Relaxed structures from a DFT study of Mo on Al's site near the interface of amorphous Al2O3 on amorphous InGaZnO4

They can include metastable forms and reference structures, such as a clean host or a free molecule. Learned potentials proposed many of the starting structures, and made any amorphous part.

A periodic cell (Al51Ga20In20MoO158Zn20, charge -1), relaxed in r2SCAN:
270
Lattice="11 0 0 0 11 0 0 0 25.6374" pbc="T T T"
O 0.252 9.925 0.17
Ga 8.405 3.709 0.299
In 2.575 3.995 0.485
Zn 3.546 0.578 0.702
Zn 7.02 0.298 0.754
In 3.544 7.613 1.038
In 9.358 9.067 0.993
O 9 5.287 1.099
O 3.947 5.511 1.082
O 1.387 7.742 1.107
O 5.745 3.104 1.199
Ga 5.69 4.992 1.221
In 10.967 6.145 1.192
O 6.526 7.514 1.353
O 3.041 2.25 1.645
O 9.137 2.609 1.595
O 3.308 9.839 1.582
O 0.402 0.922 1.711
Zn 0.048 2.866 1.671
Zn 1.418 9.709 1.822
O 1.004 4.47 2.129
O 5.777 0.229 2.326
O 8.711 10.602 2.352
O 9.629 7.543 2.487
Ga 5.745 2.039 2.645
O 6.361 5.382 2.904
Ga 10.295 0.28 3.038
Zn 8.454 5.821 2.972
O 4.263 7.659 3.033
Ga 2.779 2.025 3.45
Zn 8.847 2.855 3.505
O 0.341 9.722 3.466
In 4.219 9.857 3.505
O 1.006 6.69 3.643
O 7.17 2.031 3.785
O 4.545 2.641 3.93
Ga 1.281 4.853 3.979
Ga 10.699 7.971 3.95
O 2.835 0.342 4.122
Zn 4.964 4.663 4.133
In 7.336 10.877 4.125
O 9.394 4.526 4.229
Zn 2.834 7.092 4.24
In 6.014 7.292 4.25
O 1.506 2.983 4.311
O 10.053 1.428 4.441
O 5.979 9.346 4.453
O 3.153 5.159 4.566
O 7.92 6.821 4.924
Zn 1.543 10.165 5.033
O 2.92 8.809 5.094
O 8.739 10.027 5.43
Ga 5.625 2.377 5.577
O 6.172 4.15 5.583
Zn 0.076 2.964 5.674
O 10.632 8.118 5.75
O 6.475 0.824 5.901
O 0.819 4.929 5.901
In 8.309 4.918 5.968
O 5.026 6.783 6.09
In 9.729 0.538 6.442
In 2.734 4.117 6.475
In 8.616 8.201 6.542
O 4.047 2.352 6.623
O 0.805 10.758 6.739
Zn 0.26 6.553 6.761
In 3.86 8.281 6.919
O 9.63 2.654 6.965
Zn 2.652 0.933 7.121
O 1.429 2.558 7.193
O 4.085 10.394 7.315
Zn 5.657 5.403 7.383
O 9.375 6.3 7.375
O 1.719 7.688 7.619
In 6.304 10.802 7.67
O 7.405 4.446 7.812
O 6.998 8.797 7.773
Ga 0.788 9.303 7.915
O 8.39 0.416 8.103
O 4 4.532 8.094
In 8.048 2.551 8.493
O 6.031 1.864 8.615
Ga 4.366 2.706 8.574
O 10.095 9.052 8.66
In 0.214 3.066 8.832
Zn 8.51 5.533 9.024
O 4.167 8.316 9.045
O 3.267 1.183 9.135
Ga 3.824 10.215 9.221
O 5.936 6.119 9.278
O 1.916 9.773 9.378
O 10.878 1.161 9.637
O 9.397 3.809 9.64
Zn 2.251 7.603 9.581
In 6.298 8.155 9.652
O 5.63 10.395 9.849
In 9.305 10.878 9.943
O 1.718 3.89 10.008
Zn 1.587 0.527 10.141
Ga 9.989 7.898 10.169
Ga 4.686 5.27 10.304
O 8.322 7.059 10.259
O 4.559 3.395 10.406
O 0.503 6.93 10.411
Zn 6.073 1.283 10.543
O 8.026 1.482 10.579
O 3.204 6.395 10.77
Ga 2.891 2.984 11.192
O 9.776 9.369 11.341
In 1.262 5.338 11.59
O 2.176 1.392 11.732
In 9.177 2.828 11.664
O 3.388 9.341 11.83
O 5.441 5.908 12.01
Zn 7.527 6.245 11.954
Ga 4.233 7.492 11.975
O 5.9 8.472 11.993
O 10.942 3.705 12.167
O 5.222 1.213 12.257
Zn 5.037 10.313 12.325
O 8.136 4.507 12.425
O 2.848 4.209 12.544
O 10.127 1.132 12.826
Ga 0.953 1.293 13.08
Ga 9.804 8.906 13.122
O 8.318 7.706 13.256
Ga 2.297 9.114 13.315
Zn 4.373 4.88 13.409
O 0.568 8.256 13.445
O 3.271 7.342 13.518
Ga 5.938 2.024 13.697
O 0.65 5.566 13.699
O 7.787 2.181 13.847
Ga 6.705 8.426 13.768
Al 10.998 3.976 13.907
O 1.526 10.754 13.914
O 5.873 3.83 14.044
Al 7.763 4.043 14.08
O 6.289 10.184 14.073
O 0.992 2.599 14.362
O 9.504 9.903 14.624
Al 0.686 6.965 14.669
In 9.316 1.033 14.802
O 9.488 3.866 14.865
O 7.476 5.556 15.073
O 3.131 9.237 15.109
O 5.753 7.601 15.241
Al 3.672 7.511 15.321
O 5.327 1.434 15.39
O 4.144 5.694 15.352
O 10.245 7.218 15.639
Al 1.956 10.441 15.634
Al 6.209 10.921 15.666
O 3.079 3.397 15.85
Al 5.836 5.681 15.839
O 2.005 6.778 15.782
Al 8.682 6.467 16.04
Al 1.406 2.53 16.113
Al 2.506 5.056 16.114
Al 9.852 8.955 16.096
O 7.846 0.286 16.246
O 2.244 0.996 16.31
Al 4.611 2.754 16.405
O 0.719 4.264 16.408
O 8.209 8.207 16.386
O 0.498 9.658 16.377
O 10.54 1.869 16.464
Al 9.852 3.574 16.687
O 5.748 4.092 16.795
O 5.563 9.756 16.812
Al 6.525 8.203 16.936
O 8.079 2.808 17.241
O 8.934 5.141 17.224
O 3.995 7.683 17.305
O 6.632 6.379 17.401
Al 7.285 4.322 17.632
O 2.756 10.175 17.727
Al 7.921 1.155 17.776
O 4.303 1.927 17.922
O 2.626 5.22 17.886
Al 4.219 9.325 17.855
Al 2.648 1.047 18.145
O 1.551 2.531 18.113
Al 1.012 9.577 18.08
Al 2.773 6.889 18.337
O 10.298 3.482 18.535
Al 1.15 4.318 18.481
O 10.191 9.076 18.526
O 1.4 7.948 18.574
O 6.503 0.558 18.661
Al 10.902 1.783 18.694
O 6.755 8.504 18.729
O 9.336 0.802 18.768
O 0.871 0.173 18.865
O 0.125 5.746 18.855
Al 9.475 5.038 19.204
Al 7.22 6.789 19.151
O 8.954 6.828 19.344
Al 10.709 7.426 19.257
O 7.459 4.739 19.352
Al 5.119 1.531 19.46
Al 9.499 10.28 19.645
O 4.58 9.368 19.653
Al 6.405 9.99 19.784
O 3.354 0.903 19.894
O 3.495 6.762 19.953
O 1.893 4.258 20.301
O 5.985 6.417 20.394
O 0.45 1.885 20.486
O 5.941 2.845 20.459
O 8.011 10.168 20.51
Al 0.99 0.167 20.739
Al 4.867 7.79 20.747
Al 6.173 4.653 20.794
O 5.598 0.379 20.882
O 9.771 4.706 20.933
O 2.119 9.736 20.885
Al 3.783 10.51 20.949
Al 2.954 5.483 21.038
O 0.128 7.46 20.981
O 10.461 10.33 21.079
Al 1.314 3.024 21.433
O 6.202 8.808 21.512
O 4.402 4.665 21.741
Al 6.618 1.696 21.77
Al 0.079 5.763 21.783
Al 1.672 8.145 21.784
O 1.835 6.27 22.149
O 3.664 8.154 22.055
O 8.258 2.387 22.204
Al 7.605 9.646 22.151
O 7.166 4.849 22.346
Al 8.89 4.207 22.392
O 1.016 0.417 22.548
O 2.694 2.451 22.471
O 0.459 3.98 22.616
O 3.885 10.963 22.746
Al 4.139 3.347 22.906
Al 10.603 10.226 22.872
O 7.079 0.191 22.994
O 9.055 9.057 22.978
O 5.582 2.318 23.112
O 9.814 5.931 23.06
Al 2.47 0.856 23.309
O 0.722 8.81 23.252
Al 5.394 0.028 23.721
Al 9.353 7.459 23.738
Al 4.162 8.097 23.706
Al 8.64 1.665 23.81
Al 6.627 5.703 23.794
O 9.979 0.536 24.13
O 5.254 6.751 24.083
O 9.316 3.548 24.167
O 7.698 7.041 24.236
Al 0.109 3.941 24.313
O 5.338 9.338 24.266
O 4.085 3.517 24.657
O 2.782 8.14 24.725
O 2.154 0.567 24.969
Al 5.708 2.639 25.042
Al 1.01 8.412 25.01
O 7.507 1.989 25.166
O 6.677 4.566 25.176
O 1.002 5.168 25.184
O 10.279 7.646 25.224
O 5.181 0.882 25.254
O 0.562 2.58 25.325
Mo 6.438 8.072 25.372
Al 0.428 0.754 25.476
O 7.63 9.64 25.595

A periodic cell (Al51Ga20In20MoO158Zn20, charge +2, net moment 1 μB), relaxed in r2SCAN:
270
Lattice="11 0 0 0 11 0 0 0 25.6374" pbc="T T T"
O 7.573 9.246 0.143
Ga 8.398 3.902 0.205
O 0.252 9.896 0.171
In 2.624 3.874 0.501
Zn 3.636 0.406 0.728
O 5.758 7.081 0.657
In 3.582 7.604 0.99
In 9.446 8.996 0.998
O 5.7 3.143 1.111
Ga 5.643 5.165 1.086
O 9.026 5.387 1.127
Zn 8.015 1.165 1.233
O 3.808 5.411 1.245
In 0.031 6.104 1.225
O 1.36 7.755 1.167
O 9.174 2.752 1.529
O 3.148 2.112 1.734
Zn 0.085 2.846 1.694
O 3.187 9.767 1.68
O 0.375 0.913 1.751
Zn 1.342 9.643 1.861
O 1 4.421 2.192
O 8.773 10.631 2.233
O 5.428 0.134 2.542
Ga 5.483 1.956 2.453
O 9.557 7.57 2.548
O 6.351 5.488 2.845
Zn 8.395 5.835 2.956
Ga 10.306 0.263 3.104
O 7.269 1.775 3.116
O 4.268 7.666 3.052
Ga 2.774 1.961 3.531
Zn 8.741 2.897 3.507
O 0.283 9.704 3.514
In 4.113 9.83 3.596
O 0.942 6.66 3.653
O 4.569 2.64 3.936
Zn 4.957 4.648 3.973
Ga 1.301 4.831 3.995
Ga 10.65 7.944 3.98
In 7.161 10.825 4.027
Zn 2.798 7.064 4.149
O 9.3 4.518 4.239
In 5.953 7.271 4.297
O 2.777 0.348 4.354
O 10.001 1.476 4.425
O 1.536 2.972 4.389
O 3.163 5.15 4.564
O 5.882 9.316 4.648
O 7.871 6.843 4.953
O 2.815 8.736 5.111
Zn 1.456 10.103 5.089
O 8.666 10.047 5.318
O 6.207 4.142 5.457
Ga 5.54 2.432 5.592
Zn 0.053 2.973 5.698
O 6.593 0.983 5.793
O 10.581 8.138 5.772
O 0.795 4.941 5.909
In 8.242 4.942 5.97
O 4.992 6.762 6.134
In 9.622 0.554 6.379
In 2.709 4.117 6.454
In 8.567 8.228 6.511
O 4.01 2.347 6.621
O 0.701 10.768 6.746
Zn 0.216 6.561 6.768
O 9.588 2.648 6.949
In 3.817 8.273 6.896
Zn 2.611 0.935 7.052
O 1.404 2.569 7.209
O 4.089 10.403 7.238
Zn 5.614 5.428 7.427
O 9.323 6.305 7.362
In 6.288 10.828 7.536
O 1.661 7.7 7.625
O 6.975 8.821 7.735
O 7.343 4.447 7.803
Ga 0.741 9.319 7.922
O 8.359 0.402 8.068
O 3.969 4.52 8.058
In 8.025 2.555 8.482
O 6.011 1.855 8.558
Ga 4.344 2.708 8.572
O 10.052 9.059 8.646
In 0.203 3.063 8.852
Zn 8.468 5.535 9.017
O 4.134 8.331 8.999
O 3.263 1.165 9.094
Ga 3.826 10.236 9.149
O 5.896 6.14 9.3
O 1.911 9.784 9.342
O 10.889 1.142 9.596
O 9.378 3.816 9.617
Zn 2.225 7.618 9.581
In 6.255 8.184 9.622
O 5.649 10.382 9.744
In 9.309 10.894 9.915
O 1.694 3.891 10.023
Zn 1.598 0.525 10.129
Ga 9.959 7.893 10.145
O 8.281 7.082 10.22
O 4.541 3.408 10.38
Ga 4.668 5.284 10.354
O 0.469 6.927 10.404
Zn 6.083 1.225 10.492
O 8.029 1.493 10.529
O 3.181 6.421 10.774
Ga 2.885 2.988 11.193
O 9.754 9.379 11.293
In 1.246 5.343 11.61
O 2.174 1.391 11.717
In 9.15 2.841 11.684
O 3.368 9.351 11.834
Zn 7.507 6.272 11.942
O 5.879 8.495 11.949
O 5.42 5.931 12.029
Ga 4.212 7.509 11.988
O 5.232 1.214 12.202
O 10.902 3.752 12.207
O 8.11 4.537 12.398
Zn 4.986 10.33 12.369
O 2.862 4.219 12.527
O 10.112 1.123 12.755
Ga 0.93 1.274 13.044
Ga 9.805 8.909 13.068
O 8.305 7.735 13.207
Ga 2.273 9.11 13.314
Zn 4.372 4.876 13.43
O 0.554 8.227 13.424
O 3.245 7.36 13.532
Ga 5.947 2.033 13.646
Ga 6.699 8.449 13.732
O 7.801 2.199 13.759
O 0.765 5.528 13.759
O 1.476 10.736 13.898
O 5.878 3.829 14.033
Al 0.011 3.975 13.964
Al 7.75 4.072 14.061
O 6.261 10.197 14.057
O 0.933 2.528 14.369
O 9.522 9.938 14.546
Al 0.718 6.959 14.681
In 9.316 1.066 14.759
O 9.46 3.849 14.868
O 7.479 5.591 15.056
O 3.087 9.241 15.13
O 5.756 7.638 15.221
O 5.344 1.463 15.344
O 4.148 5.71 15.335
Al 3.68 7.532 15.326
O 10.244 7.218 15.588
Al 1.901 10.443 15.617
Al 6.202 10.951 15.65
O 3.089 3.37 15.777
Al 5.847 5.733 15.844
O 2.011 6.789 15.859
Al 2.5 5.016 16.05
Al 8.682 6.488 16.043
Al 9.865 8.963 15.976
Al 1.415 2.502 16.108
O 7.85 0.321 16.211
O 2.249 0.968 16.317
O 0.7 4.232 16.324
Al 4.644 2.791 16.365
O 8.244 8.255 16.351
O 0.458 9.674 16.424
O 10.493 1.843 16.517
Al 9.834 3.578 16.689
O 5.766 4.147 16.785
O 5.556 9.788 16.81
Al 6.562 8.255 16.902
O 8.937 5.169 17.232
O 8.078 2.835 17.296
O 4.013 7.682 17.3
O 6.669 6.456 17.392
Al 7.288 4.365 17.652
Al 7.979 1.159 17.757
O 2.623 5.137 17.823
O 2.792 10.199 17.829
O 4.367 1.964 17.887
Al 4.227 9.317 17.858
Al 2.7 1.076 18.145
O 1.561 2.536 18.082
Al 1.005 9.619 18.136
Al 2.683 6.84 18.158
Al 1.128 4.294 18.448
O 10.311 3.503 18.521
O 6.55 0.575 18.643
O 1.452 7.989 18.573
Al 10.874 1.769 18.668
O 0.169 5.789 18.743
O 6.837 8.601 18.673
O 10.284 9.083 18.756
O 0.887 0.228 18.876
O 9.287 0.725 18.867
Al 9.542 5.099 19.196
Al 7.282 6.891 19.174
Al 10.825 7.424 19.323
Al 5.204 1.598 19.445
O 7.434 4.882 19.353
O 9.029 6.877 19.418
Al 6.461 10.093 19.672
O 3.418 6.6 19.802
O 4.676 9.309 19.763
Al 9.411 10.196 19.794
O 3.484 0.99 19.874
O 1.766 4.246 20.3
O 6.112 2.837 20.41
O 0.389 1.921 20.465
O 6.021 6.653 20.465
Al 4.575 7.656 20.578
Al 0.92 0.241 20.741
O 7.897 9.802 20.676
Al 6.253 4.691 20.778
O 2.16 9.91 20.826
O 5.697 0.329 20.919
O 9.933 4.783 20.902
Al 3.014 5.295 20.891
Al 3.868 10.638 20.95
O 0.533 7.305 21.032
O 10.425 10.361 21.189
Al 1.294 2.968 21.466
O 4.505 4.576 21.535
Al 6.788 1.804 21.818
Al 1.713 8.469 21.75
Al 0.289 5.659 21.854
O 3.533 8.053 21.987
O 8.43 2.632 22.167
O 7.272 4.955 22.251
O 2.766 2.45 22.412
Al 9.006 4.334 22.358
O 2.249 5.861 22.404
O 1.024 0.545 22.544
Al 7.752 9.879 22.454
O 0.474 3.923 22.668
O 3.83 10.881 22.745
O 7.612 0.539 22.894
Al 4.212 3.361 22.851
O 9.954 5.983 23.024
Al 10.661 10.334 22.995
O 5.74 2.525 23.078
O 9.189 9.133 23.161
O 6.237 9.339 23.189
Al 2.504 0.897 23.333
O 0.85 8.942 23.273
Al 3.433 6.871 23.353
Al 8.703 1.742 23.745
Al 6.612 5.675 23.703
O 5.105 6.531 23.699
Al 9.352 7.439 23.735
Al 5.041 10.483 23.96
O 7.669 7.036 24.063
O 10.075 0.644 24.237
O 9.396 3.648 24.229
Al 0.172 3.905 24.378
O 4.072 3.514 24.602
O 2.604 7.583 24.676
O 2.194 0.496 24.982
Al 5.719 2.543 24.972
Al 1.009 8.33 25.015
Mo 6.347 8.264 24.97
O 5.095 0.833 25.087
O 6.725 4.619 25.13
O 4.699 9.153 25.122
O 7.577 2.058 25.175
O 1.036 5.132 25.245
O 10.301 7.595 25.215
O 0.719 2.571 25.392
Al 0.494 0.743 25.517

A periodic cell (Al51Ga20In20MoO158Zn20, charge +1), relaxed in r2SCAN:
270
Lattice="11 0 0 0 11 0 0 0 25.6374" pbc="T T T"
O 7.627 9.64 0.023
O 0.242 9.919 0.208
Ga 8.413 3.694 0.286
In 2.583 3.997 0.48
Zn 6.917 0.293 0.693
Zn 3.52 0.581 0.687
In 3.55 7.606 1.028
In 9.364 9.067 1.019
O 8.996 5.267 1.131
O 3.951 5.508 1.107
O 1.392 7.729 1.115
O 5.758 3.126 1.224
Ga 5.71 5.026 1.23
In 10.96 6.137 1.176
O 6.505 7.439 1.313
O 3.043 2.255 1.646
O 9.137 2.596 1.602
O 3.326 9.84 1.588
O 0.419 0.925 1.731
Zn 0.048 2.864 1.652
Zn 1.437 9.704 1.82
O 0.987 4.466 2.156
O 5.8 0.23 2.349
O 8.77 10.55 2.442
O 9.643 7.527 2.509
Ga 5.784 2.043 2.653
O 6.364 5.389 2.94
Zn 8.471 5.802 2.988
O 4.286 7.663 3.027
Ga 10.343 0.273 3.068
Ga 2.802 2.016 3.445
Zn 8.864 2.841 3.498
O 0.387 9.71 3.487
In 4.253 9.857 3.493
O 1.035 6.69 3.675
O 7.194 2.016 3.812
O 4.57 2.625 3.935
Ga 1.31 4.852 3.982
Ga 10.727 7.968 3.952
O 2.865 0.334 4.117
Zn 4.976 4.639 4.141
In 7.37 10.863 4.133
Zn 2.863 7.092 4.23
In 6.026 7.281 4.242
O 9.375 4.502 4.268
O 1.575 2.987 4.361
O 6.011 9.333 4.443
O 10.092 1.419 4.477
O 3.177 5.161 4.569
O 7.919 6.817 4.949
Zn 1.588 10.161 5.036
O 2.958 8.803 5.095
O 8.746 10.029 5.487
Ga 5.638 2.348 5.582
O 6.177 4.125 5.6
Zn 0.072 2.954 5.67
O 10.628 8.1 5.75
O 6.503 0.805 5.915
O 0.827 4.91 5.901
In 8.288 4.916 5.983
O 5.049 6.778 6.088
In 2.735 4.045 6.428
In 9.748 0.53 6.48
O 4.058 2.3 6.616
In 8.637 8.192 6.569
Zn 0.271 6.538 6.744
O 0.816 10.732 6.729
In 3.88 8.267 6.915
O 9.639 2.629 6.983
Zn 2.66 0.91 7.143
O 1.423 2.523 7.195
O 4.099 10.372 7.305
Zn 5.641 5.383 7.397
O 9.385 6.28 7.377
O 1.728 7.68 7.6
In 6.331 10.779 7.672
O 7.412 4.438 7.824
O 7.011 8.765 7.78
Ga 0.798 9.288 7.915
O 3.982 4.498 8.031
O 8.408 0.396 8.132
In 8.055 2.54 8.512
O 6.044 1.859 8.619
Ga 4.376 2.699 8.569
O 10.101 9.036 8.634
In 0.226 3.04 8.847
Zn 8.528 5.513 9.04
O 4.177 8.299 9.03
O 3.297 1.152 9.134
Ga 3.847 10.195 9.213
O 5.913 6.099 9.281
O 1.933 9.749 9.364
O 10.933 1.09 9.534
O 9.411 3.787 9.642
Zn 2.253 7.581 9.567
In 6.291 8.13 9.661
O 5.677 10.367 9.792
O 1.71 3.894 10.001
In 9.337 10.9 9.978
Zn 1.623 0.494 10.156
O 8.313 7.061 10.235
Ga 9.983 7.895 10.154
O 4.543 3.404 10.383
Ga 4.693 5.271 10.363
O 0.487 6.913 10.371
Zn 6.086 1.241 10.537
O 8.041 1.481 10.576
O 3.201 6.405 10.77
Ga 2.884 2.994 11.192
O 9.757 9.365 11.317
In 1.242 5.34 11.593
O 2.167 1.403 11.72
In 9.15 2.826 11.72
O 3.389 9.363 11.82
O 5.437 5.923 12.028
Zn 7.527 6.274 11.976
Ga 4.227 7.508 11.979
O 5.9 8.48 11.96
O 5.226 1.213 12.233
O 10.93 3.702 12.174
O 8.122 4.531 12.407
Zn 5.004 10.321 12.401
O 2.853 4.232 12.524
O 10.124 1.101 12.785
Ga 0.944 1.293 13.074
Ga 9.801 8.929 13.12
O 8.309 7.736 13.225
Ga 2.288 9.122 13.312
Zn 4.352 4.891 13.447
O 0.555 8.264 13.414
O 3.259 7.358 13.509
Ga 5.94 2.035 13.677
O 0.633 5.585 13.673
O 7.798 2.193 13.78
Ga 6.7 8.434 13.77
Al -0.001 3.99 13.926
O 1.523 10.759 13.905
O 5.874 3.835 14.02
Al 7.751 4.069 14.07
O 6.261 10.19 14.062
O 0.986 2.597 14.344
O 9.496 9.92 14.618
Al 0.669 6.979 14.656
In 9.31 1.048 14.795
O 9.467 3.866 14.848
O 7.466 5.585 15.053
O 3.133 9.252 15.094
O 5.745 7.621 15.23
O 4.139 5.711 15.346
Al 3.66 7.526 15.323
O 5.321 1.451 15.363
O 10.228 7.234 15.621
Al 1.958 10.452 15.634
Al 6.189 10.934 15.662
O 3.073 3.415 15.832
Al 5.833 5.706 15.844
O 1.992 6.789 15.762
Al 8.668 6.484 16.045
Al 1.4 2.54 16.099
Al 2.484 5.068 16.11
Al 9.847 8.97 16.1
O 7.827 0.306 16.227
O 2.245 1.011 16.299
O 0.701 4.273 16.349
O 10.53 1.877 16.443
Al 4.604 2.771 16.392
O 8.198 8.23 16.374
O 0.498 9.665 16.365
Al 9.844 3.584 16.678
O 5.748 4.108 16.778
O 5.551 9.769 16.81
Al 6.522 8.225 16.939
O 8.075 2.813 17.234
O 8.925 5.148 17.213
O 3.982 7.691 17.301
O 6.631 6.401 17.393
Al 7.28 4.323 17.63
O 2.75 10.185 17.712
Al 7.912 1.16 17.768
O 4.302 1.941 17.909
O 2.603 5.23 17.879
Al 4.21 9.333 17.857
Al 2.646 1.06 18.135
O 1.542 2.545 18.099
Al 1.006 9.585 18.072
Al 2.766 6.895 18.344
O 10.297 3.491 18.526
Al 1.149 4.322 18.509
O 10.181 9.082 18.506
O 1.395 7.959 18.577
O 6.496 0.567 18.664
Al 10.894 1.788 18.69
O 6.749 8.518 18.731
O 9.329 0.805 18.757
O 0.866 0.18 18.861
O 0.121 5.749 18.865
Al 9.467 5.045 19.206
Al 7.215 6.801 19.15
O 7.45 4.75 19.346
O 8.949 6.836 19.337
Al 10.704 7.434 19.255
Al 5.112 1.542 19.453
Al 9.489 10.28 19.634
O 4.574 9.378 19.657
Al 6.399 10.003 19.784
O 3.362 0.91 19.884
O 3.492 6.763 19.959
O 1.895 4.257 20.309
O 5.985 6.431 20.401
O 0.442 1.889 20.482
O 5.931 2.86 20.457
O 8.004 10.173 20.512
Al 0.971 0.17 20.734
Al 6.171 4.668 20.791
Al 4.86 7.799 20.751
O 5.603 0.391 20.899
O 9.756 4.715 20.939
O 2.109 9.748 20.891
Al 3.772 10.517 20.945
Al 2.951 5.487 21.049
O 0.117 7.471 20.983
O 10.447 10.324 21.073
Al 1.304 3.024 21.437
O 6.189 8.821 21.533
Al 6.617 1.72 21.746
O 4.4 4.666 21.757
Al 0.067 5.772 21.781
Al 1.664 8.148 21.781
O 3.651 8.163 22.058
Al 7.604 9.649 22.148
O 8.25 2.392 22.21
O 1.824 6.274 22.152
Al 8.889 4.202 22.404
O 7.156 4.843 22.354
O 2.679 2.447 22.484
O 0.987 0.422 22.55
O 0.445 3.978 22.618
O 3.868 10.96 22.749
Al 4.131 3.335 22.902
Al 10.592 10.22 22.866
O 7.122 0.211 23.023
O 9.046 9.06 22.991
O 5.56 2.27 23.117
O 9.818 5.937 23.073
Al 2.446 0.847 23.305
O 0.712 8.809 23.266
Al 5.39 0.086 23.693
Al 9.354 7.463 23.742
Al 4.166 8.144 23.701
Al 8.574 1.582 23.788
Al 6.612 5.71 23.787
O 9.961 0.517 24.15
O 5.253 6.786 24.087
O 9.307 3.565 24.186
O 7.691 7.045 24.237
Al 0.098 3.932 24.311
O 5.359 9.38 24.271
O 4.09 3.522 24.66
O 2.792 8.174 24.741
O 2.132 0.548 24.968
Al 1.01 8.417 25.016
Al 5.705 2.665 25.058
O 7.49 1.996 25.171
O 6.664 4.582 25.186
O 1.004 5.151 25.199
O 10.267 7.649 25.246
O 5.174 0.894 25.27
O 0.559 2.574 25.333
Mo 6.44 8.084 25.356
Al 0.407 0.749 25.474
